## LiCa5Mg9P9S (P3m1), gap: G0W0, wavelength: 589, thickness: 500
r2SCAN with independent particles and G0W0's gap, at long wavelengths results
long-wave refractive index by independent particles: 2.47
long-wave birefringence by independent particles: 0.034

## LaScNb6O12 (P-31m), gap: own, wavelength: 1550, thickness: 500
r2SCAN with independent particles and r2SCANh's gap, at long wavelengths results
long-wave refractive index by independent particles: 2.86
long-wave birefringence by independent particles: 0.815

## Hg5S4O14 (C2), gap: HSE06, wavelength: 589, thickness: 500
r2SCAN with independent particles and HSE06's gap, at long wavelengths results
long-wave refractive index by independent particles: 1.95
long-wave birefringence by independent particles: 0.485

## VTaO4 (No. 109), gap: own, wavelength: 633, thickness: 200
r2SCAN+U+rVV10 with independent particles and r2SCAN+U+rVV10's gap, at long wavelengths results
long-wave refractive index by independent particles: 2.47
long-wave birefringence by independent particles: 0.001

## Cd6Cs6Te11 (No. 1), gap: HSE06, wavelength: 589, thickness: 500
r2SCAN+rVV10 with independent particles and HSE06's gap, at long wavelengths results
long-wave refractive index by independent particles: 2.40
long-wave birefringence by independent particles: 0.243

## CrBiO3 (No. 161), gap: G0W0, wavelength: 193, thickness: 500
r2SCAN+U with independent particles and G0W0's gap, at long wavelengths results
long-wave refractive index by independent particles: 2.58
long-wave birefringence by independent particles: 0.054

## WVO4 (No. 2), gap: HSE06, wavelength: 589, thickness: 500
r2SCAN+U with independent particles and HSE06's gap, at long wavelengths results
long-wave refractive index by independent particles: 2.60
long-wave birefringence by independent particles: 0.226

## CaGe5P6Se18 (No. 7), gap: HSE06, wavelength: 589, thickness: 500
r2SCAN+rVV10 with independent particles and HSE06's gap, at long wavelengths results
long-wave refractive index by independent particles: 2.92
long-wave birefringence by independent particles: 0.121

## Ta4TiZrO8N4 (No. 2), gap: own, wavelength: 589, thickness: 500
r2SCAN with independent particles and r2SCANh's gap, at long wavelengths results
long-wave refractive index by independent particles: 2.57
long-wave birefringence by independent particles: 0.115

## V3Nb3O8 (No. 11), gap: HSE06, wavelength: 1550, thickness: 500
r2SCAN+U with independent particles and HSE06's gap, at long wavelengths results
long-wave refractive index by independent particles: 3.00
long-wave birefringence by independent particles: 0.916

## BOF (No. 29), gap: G0W0, wavelength: 308, thickness: 500
r2SCAN with independent particles and G0W0's gap, at long wavelengths results
long-wave refractive index by independent particles: 1.43
long-wave birefringence by independent particles: 0.012

## AlIn2CuLi2Te6 (No. 122), gap: HSE06, wavelength: 248, thickness: 500
r2SCAN with independent particles and HSE06's gap, at long wavelengths results
long-wave refractive index by independent particles: 2.66
long-wave birefringence by independent particles: 0.008

## Zr12O23 (No. 1), gap: G0W0, wavelength: 230, thickness: 500
r2SCAN with independent particles and G0W0's gap, at long wavelengths results
long-wave refractive index by independent particles: 2.20
long-wave birefringence by independent particles: 0.098

## PtGaIrSiS2 (P21), gap: HSE06, wavelength: 230, thickness: 500
r2SCAN with independent particles and HSE06's gap, at long wavelengths results
long-wave refractive index by independent particles: 3.67
long-wave birefringence by independent particles: 0.210

## GdAu3O6 (P-3m1), gap: HSE06, wavelength: 589, thickness: 500
r2SCAN with independent particles and HSE06's gap, at long wavelengths results
long-wave refractive index by independent particles: 2.33
long-wave birefringence by independent particles: 0.340

## MoLaO3 (No. 62), gap: HSE06, wavelength: 589, thickness: 500
r2SCAN+U with independent particles and HSE06's gap, at long wavelengths results
long-wave refractive index by independent particles: 2.33
long-wave birefringence by independent particles: 0.039

## Al6(C3H8N6)F20·2H2O (No. 1), gap: HSE06, wavelength: 200, thickness: 500
r2SCAN+rVV10 with independent particles and HSE06's gap, at long wavelengths results
long-wave refractive index by independent particles: 1.51
long-wave birefringence by independent particles: 0.155

## As10S12O12 (No. 166), gap: HSE06, wavelength: 589, thickness: 500
r2SCAN with independent particles and HSE06's gap, at long wavelengths results
long-wave refractive index by independent particles: 2.10
long-wave birefringence by independent particles: 0.033

## Cr2O4F (No. 15), gap: HSE06, wavelength: 193, thickness: 500
r2SCAN with independent particles and HSE06's gap, at long wavelengths results
long-wave refractive index by independent particles: 2.24
long-wave birefringence by independent particles: 0.208

## AlSb (No. 216), gap: HSE06, wavelength: 775, thickness: 500
r2SCAN with independent particles and HSE06's gap, at long wavelengths results
long-wave refractive index by independent particles: 3.12
long-wave birefringence by independent particles: 0.000
measured: refractive index 3.4 (zincblende, at 785 nm)

## Ti3Zn2O8 (No. 2), gap: G0W0, wavelength: 589, thickness: 500
r2SCAN with independent particles and G0W0's gap, at long wavelengths results
long-wave refractive index by independent particles: 2.16
long-wave birefringence by independent particles: 0.203

## Ta2O3Cl3 (No. 123), gap: G0W0, wavelength: 444, thickness: 500
r2SCAN with independent particles and G0W0's gap, at long wavelengths results
long-wave refractive index by independent particles: 1.73
long-wave birefringence by independent particles: 0.021

## GdBiFe2O6 (Pmc21), gap: HSE06, wavelength: 589, thickness: 500
r2SCAN with independent particles and HSE06's gap, at long wavelengths results
long-wave refractive index by independent particles: 2.41
long-wave birefringence by independent particles: 0.024

## CuBe4N3 (R-3m), gap: HSE06, wavelength: 589, thickness: 500
r2SCAN+rVV10 with independent particles and HSE06's gap, at long wavelengths results
long-wave refractive index by independent particles: 2.53
long-wave birefringence by independent particles: 0.109

## TiP2O7 (No. 7), gap: HSE06, wavelength: 589, thickness: 500
r2SCAN+rVV10 with independent particles and HSE06's gap, at long wavelengths results
long-wave refractive index by independent particles: 1.69
long-wave birefringence by independent particles: 0.151

## VCrO4 (No. 31), gap: HSE06, wavelength: 193, thickness: 500
r2SCAN+U with independent particles and HSE06's gap, at long wavelengths results
long-wave refractive index by independent particles: 2.76
long-wave birefringence by independent particles: 0.263

## B4P4H16F4 (No. 8), gap: HSE06, wavelength: 589, thickness: 500
r2SCAN+rVV10 with independent particles and HSE06's gap, at long wavelengths results
long-wave refractive index by independent particles: 1.67
long-wave birefringence by independent particles: 0.119

## NaN5 (No. 15), gap: HSE06, wavelength: 589, thickness: 500
r2SCAN+rVV10 with independent particles and HSE06's gap, at long wavelengths results
long-wave refractive index by independent particles: 1.55
long-wave birefringence by independent particles: 0.273

## Fe4O5 (No. 4), gap: own, wavelength: 589, thickness: 30
r2SCAN+U with independent particles and r2SCAN+U's gap, at long wavelengths results
long-wave refractive index by independent particles: 2.56
long-wave birefringence by independent particles: 0.268

## double perovskite MnNiLa2O6 (No. 14), gap: own, wavelength: 413, thickness: 200
r2SCAN+U with independent particles and r2SCAN+U's gap, at long wavelengths results
long-wave refractive index by independent particles: 2.54
long-wave birefringence by independent particles: 0.035

## Ga2InN3 (No. 9), gap: own, wavelength: 1550, thickness: 500
r2SCAN with independent particles and r2SCANh's gap, at long wavelengths results
long-wave refractive index by independent particles: 2.39
long-wave birefringence by independent particles: 0.016

## ZrTi3O8 (P2/c), gap: HSE06, wavelength: 589, thickness: 500
r2SCAN with independent particles and HSE06's gap, at long wavelengths results
long-wave refractive index by independent particles: 2.31
long-wave birefringence by independent particles: 0.159